First-principles data

When CuGaSiTe4 in I-4, No. 82 (lattice parameters set to CuInSiTe4 values) is calculated with rSCAN, the average electron effective mass is 0.23 m0.
We ran HSE06 on dialuminum trisulfide (Al2S3) in Imm2, No. 44 and found that its average electron effective mass is 0.41 m0.
We ran r2SCAN on cubic perovskite caesium lead chloride and found that its average electron effective mass is 0.28 m0.
We ran PBEsol on In6Al3GaP10 in Pm, No. 6 and found that its average electron effective mass is 0.13 m0.
When NaCaCoH6 in F-43m, No. 216 is calculated with r2SCAN, the average electron effective mass is 0.71 m0.
We ran LDA on C2H18ZnN2O12S2 in P-1, No. 2 (at a pressure of 1 GPa) and found that its average electron effective mass is 0.80 m0.
We ran HSE06 on LiAg2VS3Se in Cm (remark: doubtful) and found that its average electron effective mass is 2.73 m0.
When CClN in P4/nmm is calculated with rVV10, the average electron effective mass is 0.78 m0.
When AgIn2F7 in R-3m, No. 166 is calculated with PBEsol, the average electron effective mass is 0.39 m0.
When caesium hexafluoroosmate(V) (CsOsF6) in R-3m, No. 166 (uniaxially strained by +1% along [1-100], zero transverse strain) is calculated with PBEsol (remark: doubtful), the average electron effective mass is 5.05 m0.
When silicon chloride trifluoride (SiClF3) in Cmc2_1, No. 36 (at a pressure of 3 GPa) is calculated with rVV10, the average electron effective mass is 0.53 m0.
When MgTl2CdF6 in P4/mmm, No. 123 is calculated with PBEsol, the average electron effective mass is 0.47 m0.
When SrPtH4 in Immm, No. 71 (sheared by +2.25% between the [001] and [100] axes) is calculated with PBEsol, the average electron effective mass is 0.26 m0.
We ran WC on TiSn3S7Se in R3m (-2% uniaxial strain along [0001]) and found that its average electron effective mass is 0.68 m0.
We ran r2SCAN+D3(BJ) on Mo3SSe5 in Cm, No. 8 ((001)-plane biaxial strain: +1.5%, cell clamped out of plane) (remark: doubtful) and found that its average electron effective mass is 0.73 m0.
We ran r2SCAN on CaMoS4 in I4_1/a, No. 88 and found that its average electron effective mass is 0.87 m0.